Computed values

At the r2SCAN+rVV10 level, KPuI6 (R-3, rhombohedral) shows a magnetic moment per atom of 0.00 μB/atom.

At the HSE06 hybrid DFT level, CsPdPaTe3 (P21/m, monoclinic) shows a max. abs. magnetic moment per Pa atom (within atomic spheres) of 0.26 μB.

At the r2SCAN meta-GGA level, Y3SbS6 (Cmc21, orthorhombic) shows a mean Bader atomic volume of yttrium of 14.8 Å3, a mean Bader atomic volume of antimony of 23.2 Å3 and a mean Bader atomic volume of sulfur of 28.8 Å3.

According to r2SCAN+rVV10, HgGa2I2 (R-3m, rhombohedral) has an abs(C_Q) for I of 205 MHz and a highest-frequency I NQR line of 61.6 MHz.

At the r2SCAN+rVV10 level, Ba2AgPuS5 (Cmc21) shows an average Bader charge of Ag of 0.40 e, an average Bader charge of Ba of 1.48 e, an average Bader charge of Pu of 1.93 e and an average Bader charge of S of -1.06 e.

At the r2SCAN meta-GGA level, HfFe4B4 (P42/nmc, tetragonal) shows a principal EFG component V_zz at the B site of -0.67 ×10²¹ V/m², an electric field gradient asymmetry η at the boron nucleus of 0.54, an abs(C_Q) for B of 0.660 MHz and a highest-frequency B NQR line of 0.346 MHz.

At the r2SCAN+rVV10 level, RbSiH (P21/m, monoclinic) shows an in-plane conduction-band effective mass of 0.23 m0, an electron density-of-states effective mass of 1.0 m0, a N_C (300 K) of 2.6e+19 cm^-3, an energy difference between the first and second conduction bands of 0.74 eV, a m_h* of 1.3 m0 and an in-plane hole effective mass of 1.4 m0.

At the r2SCAN shifted to the HSE06 gap level, Gd2PuO6 (P-3m1, trigonal) shows a long-wavelength index of refraction of 2.48, an ε_inf of 6.13, an index of refraction at 589 nm of 2.82, an optical anisotropy Δn in the long-wavelength limit of 0.173, a Δn(589 nm) of 0.313 and a direct absorption onset at α = 1 μm⁻¹ of 2.26 eV.